First-principles data

Y4SbS2 (Cmcm); r2SCAN; permittivity at 633 nm (ε1): -1.1; permittivity at 633 nm (ε2): 10
Bi3Y2La (Immm); r²SCAN+rVV10; permittivity at 633 nm (ε1): 10; permittivity at 633 nm (ε2): 12
AlAuY (Pnma); r2SCAN; permittivity at 633 nm (ε1): -4.0; permittivity at 633 nm (ε2): 17
RuZrSc (Ima2); r2SCAN; permittivity at 633 nm (ε1): -1.6; permittivity at 633 nm (ε2): 19
AlGd3O (Pm-3m); r2SCAN; permittivity at 633 nm (ε1): -7.2; permittivity at 633 nm (ε2): 22
Ag6MgCa (Pmm2); r2SCAN; permittivity at 633 nm (ε1): -18; permittivity at 633 nm (ε2): 6.3
TbFe2Si2 (I4/mmm); r2SCAN; permittivity at 633 nm (ε1): 1.8; permittivity at 633 nm (ε2): 15
Cu2Pd8Ge (C2/m); r2SCAN; permittivity at 633 nm (ε1): -10; permittivity at 633 nm (ε2): 20
TlMgCe (P-62m); r2SCAN; permittivity at 633 nm (ε1): -2.6; permittivity at 633 nm (ε2): 26
CoV (Pm-3m); r2SCAN; permittivity at 633 nm (ε1): 20; permittivity at 633 nm (ε2): 31
Cu2ZrSb2O4Se2 (I4/mmm); r2SCAN; permittivity at 633 nm (ε1): 11; permittivity at 633 nm (ε2): 11
SrCu2Sn2 (C2/m); r2SCAN; permittivity at 633 nm (ε1): 4.3; permittivity at 633 nm (ε2): 16